Formula	System	Method	Remark	ΔE_B(In 1s, initial state) with respect to the pristine-film In average [eV]	In 1s binding energy shift in the initial-state approximation, relative to the same atom without the defect [eV]
amorphous InGaZnO4	In atom (bonded to 5 O; 3.38 Å from the defect) at an O vacancy (charge +2; the missing O was bonded to 1 Ga and 2 Zn; nearest metals Zn at 1.9 Å, Ga at 2.1 Å, Zn at 2.6 Å, Zn at 2.8 Å and Zn at 3.3 Å)	r²SCAN	not checked against measurements; a learned potential made the glass; without the cell's charged background, about 0.2 eV higher per unit of positive charge; with the core hole its sign may differ	-0.10	-0.02